{"formula": "anatase TiO2 with 1 B for Ti and 1 Ta for Ti in 8 formula units", "case": "lowest arrangement found, stress-free, space group P1, the ideal anatase cell's axes a ≤ b", "xc": "PBEsol", "remark": "the same calculation in r2SCAN+rVV10 missed its lab check; the cell is polar, so this may be a frozen ferroelectric's response", "soft phonon frequency for polarization along a [1/cm]": 116, "soft phonon frequency for polarization along b [1/cm]": 147, "polar soft-mode frequency ω_SM along c [1/cm]": 297, "relative contribution of the soft mode to the lattice dielectric constant along a": 0.18, "soft-mode dielectric strength normalised to the sum over all polar phonons (E ∥ b)": 0.11, "fraction of the c-axis ionic permittivity due to the soft mode": 0.13}
{"formula": "perovskite modification of BaZrO₃", "case": "(111) epitaxial film at a biaxial misfit strain of +2%, R3̄c phase, pseudocubic axes chosen so that a ≤ b ≤ c", "xc": "PBEsol", "remark": "the same calculation in r2SCAN+rVV10 missed its lab check; r2SCAN+rVV10 missed a lab check of how strain shifts anatase's soft mode", "soft phonon frequency for polarization along a [1/cm]": 89, "soft phonon frequency for polarization along b [1/cm]": 89, "polar soft-mode frequency ω_SM along c [1/cm]": 89, "relative contribution of the soft mode to the lattice dielectric constant along a": 0.33, "soft-mode dielectric strength normalised to the sum over all polar phonons (E ∥ b)": 0.33, "fraction of the c-axis ionic permittivity due to the soft mode": 0.43}
{"formula": "BaTiO₃ perovskite (2 Al_Ti + 1 O vacancy per 8 f.u.)", "case": "most stable configuration found, fully relaxed, P4mm symmetry, pseudocubic a ≤ b ≤ c", "xc": "LDA", "remark": "the same calculation in r2SCAN+rVV10 missed its lab check; the cell is polar, so this may be a frozen ferroelectric's response", "soft phonon frequency for polarization along a [1/cm]": 135, "soft phonon frequency for polarization along b [1/cm]": 135, "polar soft-mode frequency ω_SM along c [1/cm]": 177, "relative contribution of the soft mode to the lattice dielectric constant along a": 0.67, "soft-mode dielectric strength normalised to the sum over all polar phonons (E ∥ b)": 0.67, "fraction of the c-axis ionic permittivity due to the soft mode": 0.30}
{"formula": "TiO₂ in the rutile structure with B on 1 of the Ti sites and H on 1 of the interstitial sites in 8 formula units", "case": "lowest-energy configuration found, relaxed to zero stress, space group P1, parent rutile axes with a ≤ b", "xc": "r2SCAN+rVV10", "remark": "this method missed its lab check; the cell is polar, so this may be a frozen ferroelectric's response; undoped rutile TiO2 comes out much too soft", "soft phonon frequency for polarization along a [1/cm]": 88, "soft phonon frequency for polarization along b [1/cm]": 88, "polar soft-mode frequency ω_SM along c [1/cm]": 150, "relative contribution of the soft mode to the lattice dielectric constant along a": 0.24, "soft-mode dielectric strength normalised to the sum over all polar phonons (E ∥ b)": 0.13, "fraction of the c-axis ionic permittivity due to the soft mode": 0.26}
{"formula": "Ruddlesden-Popper phase Sr₅Ti₄O₁₃", "case": "(001) film clamped to the lattice of SrRuO3, space group C2/c, the ideal Ruddlesden-Popper cell's axes a ≤ b", "xc": "LDA", "remark": "the same calculation in r2SCAN+rVV10 missed its lab check; functionals disagree on whether it's polar; r2SCAN+rVV10 missed a lab check of how strain shifts anatase's soft mode", "soft phonon frequency for polarization along a [1/cm]": 48, "soft phonon frequency for polarization along b [1/cm]": 48, "polar soft-mode frequency ω_SM along c [1/cm]": 175, "relative contribution of the soft mode to the lattice dielectric constant along a": 0.37, "soft-mode dielectric strength normalised to the sum over all polar phonons (E ∥ b)": 0.37, "fraction of the c-axis ionic permittivity due to the soft mode": 0.13}
{"formula": "perovskite-type SrTiO₃ co-doped on the Sr sublattice with 1 La and 1 Li per 8 formula units", "case": "lowest arrangement found, stress-free, space group Amm2, pseudocubic axes a ≤ b ≤ c", "xc": "PBEsol", "remark": "the same calculation in r2SCAN+rVV10 missed its lab check; the cell is polar, so this may be a frozen ferroelectric's response; omits the quantum motion that keeps real SrTiO3 non-polar", "soft phonon frequency for polarization along a [1/cm]": 83, "soft phonon frequency for polarization along b [1/cm]": 139, "polar soft-mode frequency ω_SM along c [1/cm]": 139, "relative contribution of the soft mode to the lattice dielectric constant along a": 0.18, "soft-mode dielectric strength normalised to the sum over all polar phonons (E ∥ b)": 0.17, "fraction of the c-axis ionic permittivity due to the soft mode": 0.17}
{"formula": "anatase TiO2 with 2 Dy for Ti and 1 O vacancy in 12 formula units", "case": "lowest arrangement found, stress-free, space group P1, the ideal anatase cell's axes a ≤ b", "xc": "LDA", "remark": "the same calculation in r2SCAN+rVV10 missed its lab check; the anatase cell is partly reconstructed", "soft phonon frequency for polarization along a [1/cm]": 558, "soft phonon frequency for polarization along b [1/cm]": 312, "polar soft-mode frequency ω_SM along c [1/cm]": 319, "relative contribution of the soft mode to the lattice dielectric constant along a": 0.08, "soft-mode dielectric strength normalised to the sum over all polar phonons (E ∥ b)": 0.08, "fraction of the c-axis ionic permittivity due to the soft mode": 0.09}
{"formula": "anatase-phase TiO₂ with 2 Al substituted for Ti and 1 O atom removed in a cell of 8 formula units", "case": "lowest arrangement found, (001) film at -2% biaxial strain, space group P1, the ideal anatase cell's axes a ≤ b", "xc": "LDA", "remark": "the same calculation in r2SCAN+rVV10 missed its lab check; the anatase cell is partly reconstructed; functionals give different forms of the anatase cell; r2SCAN+rVV10 missed a lab check of how strain shifts anatase's soft mode", "soft phonon frequency for polarization along a [1/cm]": 551, "soft phonon frequency for polarization along b [1/cm]": 178, "polar soft-mode frequency ω_SM along c [1/cm]": 426, "relative contribution of the soft mode to the lattice dielectric constant along a": 0.10, "soft-mode dielectric strength normalised to the sum over all polar phonons (E ∥ b)": 0.13, "fraction of the c-axis ionic permittivity due to the soft mode": 0.09}
{"formula": "rutile TiO₂:Ga (3 Ga_Ti + 1 Ga_i per 12 f.u.)", "case": "lowest-energy configuration found, relaxed to zero stress, space group P1, parent rutile axes with a ≤ b", "xc": "LDA", "remark": "the same calculation in r2SCAN+rVV10 missed its lab check; the rutile cell can't hold a distortion that may lower it; undoped rutile TiO2 comes out much too soft", "soft phonon frequency for polarization along a [1/cm]": 123, "soft phonon frequency for polarization along b [1/cm]": 75, "polar soft-mode frequency ω_SM along c [1/cm]": 81, "relative contribution of the soft mode to the lattice dielectric constant along a": 0.14, "soft-mode dielectric strength normalised to the sum over all polar phonons (E ∥ b)": 0.24, "fraction of the c-axis ionic permittivity due to the soft mode": 0.17}
{"formula": "rutile TiO₂ with 1 Ti replaced by Ca and 1 oxygen vacancy in a supercell of 8 formula units", "case": "lowest in energy of the arrangements tried, relaxed to σ_ij = 0, Cm space group, indexed on the ideal rutile cell with a ≤ b", "xc": "PBEsol", "remark": "the same calculation in r2SCAN+rVV10 missed its lab check; undoped rutile TiO2 comes out much too soft", "soft phonon frequency for polarization along a [1/cm]": 250, "soft phonon frequency for polarization along b [1/cm]": 250, "polar soft-mode frequency ω_SM along c [1/cm]": 281, "relative contribution of the soft mode to the lattice dielectric constant along a": 0.20, "soft-mode dielectric strength normalised to the sum over all polar phonons (E ∥ b)": 0.20, "fraction of the c-axis ionic permittivity due to the soft mode": 0.16}
{"formula": "Ruddlesden-Popper Sr2TiO4 with 2 La for Sr and 2 Sc for Ti in 4 formula units", "case": "lowest arrangement found, stress-free, space group Pc, the ideal Ruddlesden-Popper cell's axes a ≤ b", "xc": "PBEsol", "remark": "the same calculation in r2SCAN+rVV10 missed its lab check", "soft phonon frequency for polarization along a [1/cm]": 150, "soft phonon frequency for polarization along b [1/cm]": 150, "polar soft-mode frequency ω_SM along c [1/cm]": 200, "relative contribution of the soft mode to the lattice dielectric constant along a": 0.21, "soft-mode dielectric strength normalised to the sum over all polar phonons (E ∥ b)": 0.21, "fraction of the c-axis ionic permittivity due to the soft mode": 0.29}
{"formula": "CaTiO₃-based perovskite alloy with 6 La on the Ca sublattice and 6 Al on the Ti sublattice per 8 formula units", "case": "one quasi-random cell, stress-free, space group Amm2, pseudocubic axes a ≤ b ≤ c", "xc": "r2SCAN+rVV10", "remark": "this method missed its lab check", "soft phonon frequency for polarization along a [1/cm]": 166, "soft phonon frequency for polarization along b [1/cm]": 162, "polar soft-mode frequency ω_SM along c [1/cm]": 162, "relative contribution of the soft mode to the lattice dielectric constant along a": 0.52, "soft-mode dielectric strength normalised to the sum over all polar phonons (E ∥ b)": 0.32, "fraction of the c-axis ionic permittivity due to the soft mode": 0.32}